Calculations on YPt2Si (Pnma) (r2SCAN-relaxed structure, c < b < a) with r2SCAN + SOC + Boltzmann transport with a constant relaxation time (remark: the same calculation in r2SCAN missed its lab check on Hall coefficients for a constant mean free path) yield an ordinary Hall effect (OHE) coefficient in a weak a-axis magnetic field at 295 K (negative for electrons) of -3.45 ×10⁻¹⁰ m³/C, a normal Hall coefficient at 295 K (low field along b, negative for n-type conduction) of -6.12 ×10⁻¹⁰ m³/C, a weak-field ordinary Hall constant at 295 K for a c-axis field (positive if hole-like) of -4.40 ×10⁻¹⁰ m³/C and a direction-averaged ordinary low-field Hall coefficient R_H at 295 K (negative for electrons) of -4.66 ×10⁻¹⁰ m³/C.
With HSE06 + Boltzmann transport with a constant mean free path, we obtain for δ-Ni2Al3 (geometry optimized at the r²SCAN level) (remark: the same calculation in r2SCAN missed its lab check) an ordinary Hall effect (OHE) coefficient in a weak a-axis magnetic field at 295 K (negative for electrons) of 1.81 ×10⁻¹⁰ m³/C, a weak-field ordinary Hall constant at 295 K for a c-axis field (positive if hole-like) of 3.17 ×10⁻¹⁰ m³/C and a direction-averaged ordinary low-field Hall coefficient R_H at 295 K (negative for electrons) of 2.26 ×10⁻¹⁰ m³/C.
Calculations on SrGaGe (P6_3/mmc) (geometry optimized at the r²SCAN level) with r2SCAN + SOC + Boltzmann transport with a constant relaxation time (remark: the same calculation in r2SCAN missed its lab check on Hall coefficients for a constant mean free path; the mean Hall coefficient's sign depends on the scattering that is assumed) yield an ordinary Hall effect (OHE) coefficient in a weak a-axis magnetic field at 295 K (negative for electrons) of -3.86 ×10⁻¹⁰ m³/C, a weak-field ordinary Hall constant at 295 K for a c-axis field (positive if hole-like) of -2.85 ×10⁻¹⁰ m³/C and a direction-averaged ordinary low-field Hall coefficient R_H at 295 K (negative for electrons) of -3.52 ×10⁻¹⁰ m³/C.
With PBEsol + Boltzmann transport with a constant mean free path, we obtain for nisbite (NiSb2) (after r2SCAN structural relaxation, unit cell with c < a < b) (remark: the same calculation in r2SCAN missed its lab check; the mean Hall coefficient's sign depends on the scattering that is assumed) an ordinary Hall effect (OHE) coefficient in a weak a-axis magnetic field at 295 K (negative for electrons) of -0.570 ×10⁻¹⁰ m³/C, a normal Hall coefficient at 295 K (low field along b, negative for n-type conduction) of 1.33 ×10⁻¹⁰ m³/C, a weak-field ordinary Hall constant at 295 K for a c-axis field (positive if hole-like) of -1.42 ×10⁻¹⁰ m³/C and a direction-averaged ordinary low-field Hall coefficient R_H at 295 K (negative for electrons) of -0.220 ×10⁻¹⁰ m³/C.
Calculations on LaNi9Si2 (I4_1/amd) (geometry optimized at the r²SCAN level) with PBEsol + Boltzmann transport with a constant relaxation time (remark: the same calculation in r2SCAN missed its lab check on Hall coefficients for a constant mean free path; so anisotropic that a polycrystal's value can lie far from the mean) yield an ordinary Hall effect (OHE) coefficient in a weak a-axis magnetic field at 295 K (negative for electrons) of 0.894 ×10⁻¹⁰ m³/C, a weak-field ordinary Hall constant at 295 K for a c-axis field (positive if hole-like) of -3.72 ×10⁻¹⁰ m³/C and a direction-averaged ordinary low-field Hall coefficient R_H at 295 K (negative for electrons) of -0.643 ×10⁻¹⁰ m³/C.
Calculations on LaOsGe3 (I4mm) (geometry optimized at the r²SCAN level) with LAK + Boltzmann transport with a constant mean free path (remark: the same calculation in r2SCAN missed its lab check) yield an ordinary Hall effect (OHE) coefficient in a weak a-axis magnetic field at 295 K (negative for electrons) of 0.153 ×10⁻¹⁰ m³/C, a weak-field ordinary Hall constant at 295 K for a c-axis field (positive if hole-like) of 1.58 ×10⁻¹⁰ m³/C and a direction-averaged ordinary low-field Hall coefficient R_H at 295 K (negative for electrons) of 0.629 ×10⁻¹⁰ m³/C.
With r2SCAN + SOC + Boltzmann transport with a constant relaxation time, we obtain for NbPd2 (Immm) (r2SCAN-relaxed structure, a < b < c) (remark: the same calculation in r2SCAN missed its lab check on Hall coefficients for a constant mean free path; the mean Hall coefficient's sign depends on the scattering that is assumed; so anisotropic that a polycrystal's value can lie far from the mean) an ordinary Hall effect (OHE) coefficient in a weak a-axis magnetic field at 295 K (negative for electrons) of 0.060 ×10⁻¹⁰ m³/C, a normal Hall coefficient at 295 K (low field along b, negative for n-type conduction) of -1.32 ×10⁻¹⁰ m³/C, a weak-field ordinary Hall constant at 295 K for a c-axis field (positive if hole-like) of 0.456 ×10⁻¹⁰ m³/C and a direction-averaged ordinary low-field Hall coefficient R_H at 295 K (negative for electrons) of -0.268 ×10⁻¹⁰ m³/C.
Calculations on C54 TiGe2 (r2SCAN-relaxed structure, a < b < c) with HSE06 + Boltzmann transport with a constant mean free path (remark: the same calculation in r2SCAN missed its lab check; the mean Hall coefficient's sign depends on the scattering that is assumed) yield an ordinary Hall effect (OHE) coefficient in a weak a-axis magnetic field at 295 K (negative for electrons) of 2.16 ×10⁻¹⁰ m³/C, a normal Hall coefficient at 295 K (low field along b, negative for n-type conduction) of 1.74 ×10⁻¹⁰ m³/C, a weak-field ordinary Hall constant at 295 K for a c-axis field (positive if hole-like) of 0.344 ×10⁻¹⁰ m³/C and a direction-averaged ordinary low-field Hall coefficient R_H at 295 K (negative for electrons) of 1.41 ×10⁻¹⁰ m³/C.
With LAK + Boltzmann transport with a constant relaxation time, we obtain for LaPtSi2 (Cmcm) (r2SCAN structure, axes c < a < b) (remark: the same calculation in r2SCAN missed its lab check on Hall coefficients for a constant mean free path; so anisotropic that a polycrystal's value can lie far from the mean) an ordinary Hall effect (OHE) coefficient in a weak a-axis magnetic field at 295 K (negative for electrons) of 3.05 ×10⁻¹⁰ m³/C, a normal Hall coefficient at 295 K (low field along b, negative for n-type conduction) of 1.22 ×10⁻¹⁰ m³/C, a weak-field ordinary Hall constant at 295 K for a c-axis field (positive if hole-like) of 3.22 ×10⁻¹⁰ m³/C and a direction-averaged ordinary low-field Hall coefficient R_H at 295 K (negative for electrons) of 2.49 ×10⁻¹⁰ m³/C.
Calculations on Zr2Al (I4/mcm) (geometry optimized at the r²SCAN level) with r2SCAN + SOC + Boltzmann transport with a constant relaxation time (remark: the same calculation in r2SCAN missed its lab check on Hall coefficients for a constant mean free path) yield an ordinary Hall effect (OHE) coefficient in a weak a-axis magnetic field at 295 K (negative for electrons) of 1.17 ×10⁻¹⁰ m³/C, a weak-field ordinary Hall constant at 295 K for a c-axis field (positive if hole-like) of 3.59 ×10⁻¹⁰ m³/C and a direction-averaged ordinary low-field Hall coefficient R_H at 295 K (negative for electrons) of 1.98 ×10⁻¹⁰ m³/C.
Calculations on SrNiSn3 (I4mm) (geometry optimized at the r²SCAN level) with LAK + Boltzmann transport with a constant relaxation time (remark: the same calculation in r2SCAN missed its lab check on Hall coefficients for a constant mean free path; a component's sign depends on the scattering that is assumed) yield an ordinary Hall effect (OHE) coefficient in a weak a-axis magnetic field at 295 K (negative for electrons) of 4.75 ×10⁻¹⁰ m³/C, a weak-field ordinary Hall constant at 295 K for a c-axis field (positive if hole-like) of 4.22 ×10⁻¹⁰ m³/C and a direction-averaged ordinary low-field Hall coefficient R_H at 295 K (negative for electrons) of 4.57 ×10⁻¹⁰ m³/C.
With PBEsol + Boltzmann transport with a constant relaxation time, we obtain for LiSr2Ge3 (Fddd) (r2SCAN-relaxed structure, a < b < c) (remark: the same calculation in r2SCAN missed its lab check on Hall coefficients for a constant mean free path; so anisotropic that a polycrystal's value can lie far from the mean) an ordinary Hall effect (OHE) coefficient in a weak a-axis magnetic field at 295 K (negative for electrons) of 62.1 ×10⁻¹⁰ m³/C, a normal Hall coefficient at 295 K (low field along b, negative for n-type conduction) of 61.7 ×10⁻¹⁰ m³/C, a weak-field ordinary Hall constant at 295 K for a c-axis field (positive if hole-like) of -58.6 ×10⁻¹⁰ m³/C and a direction-averaged ordinary low-field Hall coefficient R_H at 295 K (negative for electrons) of 21.7 ×10⁻¹⁰ m³/C.
Calculations on NiBi3 (Pnma) (after r2SCAN structural relaxation, unit cell with b < a < c) with PBEsol + Boltzmann transport with a constant mean free path (remark: the same calculation in r2SCAN missed its lab check; without dispersion, so weakly bound layers or chains may lie too far apart; a component's sign depends on the scattering that is assumed; so anisotropic that a polycrystal's value can lie far from the mean) yield an ordinary Hall effect (OHE) coefficient in a weak a-axis magnetic field at 295 K (negative for electrons) of 3.52 ×10⁻¹⁰ m³/C, a normal Hall coefficient at 295 K (low field along b, negative for n-type conduction) of 2.76 ×10⁻¹⁰ m³/C, a weak-field ordinary Hall constant at 295 K for a c-axis field (positive if hole-like) of 4.35 ×10⁻¹⁰ m³/C and a direction-averaged ordinary low-field Hall coefficient R_H at 295 K (negative for electrons) of 3.54 ×10⁻¹⁰ m³/C.
Calculations on CaPtAs (I4_1md) (geometry optimized at the r²SCAN level) with PBEsol + Boltzmann transport with a constant mean free path (remark: the same calculation in r2SCAN missed its lab check; a component's sign depends on the scattering that is assumed; so anisotropic that a polycrystal's value can lie far from the mean) yield an ordinary Hall effect (OHE) coefficient in a weak a-axis magnetic field at 295 K (negative for electrons) of 4.55 ×10⁻¹⁰ m³/C, a weak-field ordinary Hall constant at 295 K for a c-axis field (positive if hole-like) of 0.976 ×10⁻¹⁰ m³/C and a direction-averaged ordinary low-field Hall coefficient R_H at 295 K (negative for electrons) of 3.36 ×10⁻¹⁰ m³/C.
With r2SCAN + Boltzmann transport with a constant relaxation time, we obtain for Zr3Cu4Ge2 (P-62m) (geometry optimized at the r²SCAN level) (remark: this method missed its lab check on Hall coefficients for a constant mean free path) an ordinary Hall effect (OHE) coefficient in a weak a-axis magnetic field at 295 K (negative for electrons) of -2.75 ×10⁻¹⁰ m³/C, a weak-field ordinary Hall constant at 295 K for a c-axis field (positive if hole-like) of -0.006 ×10⁻¹⁰ m³/C and a direction-averaged ordinary low-field Hall coefficient R_H at 295 K (negative for electrons) of -1.84 ×10⁻¹⁰ m³/C.
With r2SCAN + Boltzmann transport with a constant relaxation time, we obtain for ZrCu2Cd (Fm-3m) (geometry optimized at the r²SCAN level) (remark: this method missed its lab check on Hall coefficients for a constant mean free path) a weak-field ordinary Hall coefficient at 295 K of 0.975 ×10⁻¹⁰ m³/C.
With HSE06 + Boltzmann transport with a constant relaxation time, we obtain for YGaI (P-3m1) (r2SCAN structure) (remark: the same calculation in r2SCAN missed its lab check on Hall coefficients for a constant mean free path; without dispersion, so weakly bound layers or chains may lie too far apart; its Fermi surface is small, so slight doping could change this greatly; so anisotropic that a polycrystal's value can lie far from the mean) an ordinary Hall effect (OHE) coefficient in a weak a-axis magnetic field at 295 K (negative for electrons) of 89.2 ×10⁻¹⁰ m³/C, a weak-field ordinary Hall constant at 295 K for a c-axis field (positive if hole-like) of -93.9 ×10⁻¹⁰ m³/C and a direction-averaged ordinary low-field Hall coefficient R_H at 295 K (negative for electrons) of 28.2 ×10⁻¹⁰ m³/C.
Calculations on TaSe3 (P2_1/m) (after r2SCAN structural relaxation, unit cell with b < a < c) with r2SCAN + Boltzmann transport with a constant mean free path (remark: this method missed its lab check; without dispersion, so weakly bound layers or chains may lie too far apart; the mean Hall coefficient's sign depends on the scattering that is assumed; so anisotropic that a polycrystal's value can lie far from the mean) yield a direction-averaged ordinary low-field Hall coefficient R_H at 295 K (negative for electrons) of 54.8 ×10⁻¹⁰ m³/C.
Calculations on anyuiite (AuPb2) (geometry optimized at the r²SCAN level) with HSE06 + Boltzmann transport with a constant mean free path (remark: the same calculation in r2SCAN missed its lab check) yield an ordinary Hall effect (OHE) coefficient in a weak a-axis magnetic field at 295 K (negative for electrons) of -1.68 ×10⁻¹⁰ m³/C, a weak-field ordinary Hall constant at 295 K for a c-axis field (positive if hole-like) of 1.91 ×10⁻¹⁰ m³/C and a direction-averaged ordinary low-field Hall coefficient R_H at 295 K (negative for electrons) of -0.485 ×10⁻¹⁰ m³/C.
Calculations on Heusler ScPd2Sn with RPBE + Boltzmann transport with electron-phonon scattering (remark: the same calculation in r2SCAN missed its lab check on Hall coefficients for a constant mean free path) yield a weak-field ordinary Hall coefficient at 295 K of 7.33 ×10⁻¹⁰ m³/C and a Hall mobility limited by electron-phonon scattering at T = 295 K of 16 cm2/V·s.
With r2SCAN + Boltzmann transport with a constant relaxation time, we obtain for Y3Pd2 (R-3) (r2SCAN structure) (remark: this method missed its lab check on Hall coefficients for a constant mean free path; a lower, magnetic state may exist) an ordinary Hall effect (OHE) coefficient in a weak a-axis magnetic field at 295 K (negative for electrons) of -4.17 ×10⁻¹⁰ m³/C, a weak-field ordinary Hall constant at 295 K for a c-axis field (positive if hole-like) of -0.364 ×10⁻¹⁰ m³/C and a direction-averaged ordinary low-field Hall coefficient R_H at 295 K (negative for electrons) of -2.90 ×10⁻¹⁰ m³/C.
Calculations on LaPt (Cmcm) (r2SCAN structure, axes a < c < b) with r2SCAN + SOC + Boltzmann transport with a constant mean free path (remark: the same calculation in r2SCAN missed its lab check) yield an ordinary Hall effect (OHE) coefficient in a weak a-axis magnetic field at 295 K (negative for electrons) of -0.879 ×10⁻¹⁰ m³/C, a normal Hall coefficient at 295 K (low field along b, negative for n-type conduction) of -1.12 ×10⁻¹⁰ m³/C, a weak-field ordinary Hall constant at 295 K for a c-axis field (positive if hole-like) of -0.730 ×10⁻¹⁰ m³/C and a direction-averaged ordinary low-field Hall coefficient R_H at 295 K (negative for electrons) of -0.911 ×10⁻¹⁰ m³/C.
Calculations on NiHg4 (Im-3m) (geometry optimized at the r²SCAN level) with HSE06 + Boltzmann transport with a constant mean free path (remark: the same calculation in r2SCAN missed its lab check) yield a weak-field ordinary Hall coefficient at 295 K of 4.06 ×10⁻¹⁰ m³/C.
With LAK + Boltzmann transport with a constant mean free path, we obtain for MoNiP (P-62m) (geometry optimized at the r²SCAN level) (remark: the same calculation in r2SCAN missed its lab check) an ordinary Hall effect (OHE) coefficient in a weak a-axis magnetic field at 295 K (negative for electrons) of -6.06 ×10⁻¹⁰ m³/C, a weak-field ordinary Hall constant at 295 K for a c-axis field (positive if hole-like) of -6.03 ×10⁻¹⁰ m³/C and a direction-averaged ordinary low-field Hall coefficient R_H at 295 K (negative for electrons) of -6.05 ×10⁻¹⁰ m³/C.
Calculations on MoTe2 (P21/m) (r2SCAN structure, axes b < a < c) with r2SCAN + Boltzmann transport with a constant mean free path (remark: this method missed its lab check; without dispersion, so weakly bound layers or chains may lie too far apart; so anisotropic that a polycrystal's value can lie far from the mean) yield a direction-averaged ordinary low-field Hall coefficient R_H at 295 K (negative for electrons) of -55.6 ×10⁻¹⁰ m³/C.
With PBEsol + Boltzmann transport with a constant mean free path, we obtain for ZrRhSn (P-62m) (geometry optimized at the r²SCAN level) (remark: the same calculation in r2SCAN missed its lab check; so anisotropic that a polycrystal's value can lie far from the mean) an ordinary Hall effect (OHE) coefficient in a weak a-axis magnetic field at 295 K (negative for electrons) of 14.0 ×10⁻¹⁰ m³/C, a weak-field ordinary Hall constant at 295 K for a c-axis field (positive if hole-like) of 28.5 ×10⁻¹⁰ m³/C and a direction-averaged ordinary low-field Hall coefficient R_H at 295 K (negative for electrons) of 18.8 ×10⁻¹⁰ m³/C.
Calculations on MgNi2Sn (Fm-3m) with r2SCAN + Boltzmann transport with electron-phonon scattering (remark: this method missed its lab check on Hall coefficients for a constant mean free path) yield a weak-field ordinary Hall coefficient at 295 K of 0.402 ×10⁻¹⁰ m³/C and a Hall mobility limited by electron-phonon scattering at T = 295 K of 4.7 cm2/V·s.
Calculations on Cu3Au-type Ni3Sn with r2SCAN + Boltzmann transport with electron-phonon scattering (remark: this method missed its lab check on Hall coefficients for a constant mean free path) yield a weak-field ordinary Hall coefficient at 295 K of -20.5 ×10⁻¹⁰ m³/C and a Hall mobility limited by electron-phonon scattering at T = 295 K of 58 cm2/V·s.
Calculations on YPd2Si2 (I4/mmm) (r2SCAN structure) with PBEsol + Boltzmann transport with a constant mean free path (remark: the same calculation in r2SCAN missed its lab check) yield an ordinary Hall effect (OHE) coefficient in a weak a-axis magnetic field at 295 K (negative for electrons) of 1.36 ×10⁻¹⁰ m³/C, a weak-field ordinary Hall constant at 295 K for a c-axis field (positive if hole-like) of -0.942 ×10⁻¹⁰ m³/C and a direction-averaged ordinary low-field Hall coefficient R_H at 295 K (negative for electrons) of 0.594 ×10⁻¹⁰ m³/C.
Calculations on YB6 (Pm-3m) (geometry optimized at the r²SCAN level) with LAK + Boltzmann transport with a constant mean free path (remark: the same calculation in r2SCAN missed its lab check) yield a weak-field ordinary Hall coefficient at 295 K of -2.11 ×10⁻¹⁰ m³/C.
With HSE06 + Boltzmann transport with a constant mean free path, we obtain for Ru3Al2B2 (Cmmm) (after r2SCAN structural relaxation, unit cell with c < a < b) (remark: the same calculation in r2SCAN missed its lab check) an ordinary Hall effect (OHE) coefficient in a weak a-axis magnetic field at 295 K (negative for electrons) of 1.09 ×10⁻¹⁰ m³/C, a normal Hall coefficient at 295 K (low field along b, negative for n-type conduction) of 2.16 ×10⁻¹⁰ m³/C, a weak-field ordinary Hall constant at 295 K for a c-axis field (positive if hole-like) of -0.202 ×10⁻¹⁰ m³/C and a direction-averaged ordinary low-field Hall coefficient R_H at 295 K (negative for electrons) of 1.01 ×10⁻¹⁰ m³/C.
Calculations on MoAl5 (P6_322) (geometry optimized at the r²SCAN level) with PBEsol + Boltzmann transport with a constant relaxation time (remark: the same calculation in r2SCAN missed its lab check on Hall coefficients for a constant mean free path; a component's sign depends on the scattering that is assumed) yield an ordinary Hall effect (OHE) coefficient in a weak a-axis magnetic field at 295 K (negative for electrons) of -3.72 ×10⁻¹⁰ m³/C, a weak-field ordinary Hall constant at 295 K for a c-axis field (positive if hole-like) of -2.09 ×10⁻¹⁰ m³/C and a direction-averaged ordinary low-field Hall coefficient R_H at 295 K (negative for electrons) of -3.18 ×10⁻¹⁰ m³/C.